Simulation summary

Within DFT (r2SCAN), WSb2S [#12] is found to have an elastic constant (C44) of 48.4 GPa, an elastic constant (C55) of 17.6 GPa, an elastic constant (C66) of 21.3 GPa, an elastic constant (C15) of -2.7 GPa, an elastic constant (C25) of -5.9 GPa and an elastic constant (C35) of -10.5 GPa.